Crystal & System & Method & Remark & Core-level Rh 3d5/2 binding energy (from the Fermi level, calibrated to one measured line) [eV] & Core-level Rh 3d5/2 binding-energy shift (relative to the substrate's own line) [eV] & Initial-state part of the Rh 3d5/2 shift (relative to the substrate's own line) [eV] & Final-state (screening) part of the Rh 3d5/2 shift (relative to the substrate's own line) [eV] \\
\hline
bare Rh(111) & surface Rh atom (bonded to 9 Rh, and to C of the adsorbate; level with the adsorbate-free surface's top heavy atom; one of 3 alike) beside reacted AlMe2(OiPr) (split into C4H10AlO (on Rh) and CH3 (on Rh)), coverage 1.01 per nm² & r2SCAN ΔSCF on r2SCAN+rVV10 geometries & its lab check passed, but had no case like this; other products may be lower & 306.98 & -0.24 & -0.31 & 0.07 \\